Crystal	Symmetry	Functional	Atomic volume [A^3/atom]
PtRu2NiGe4	Pm	PET-OMat-S (machine-learned potential)	15.2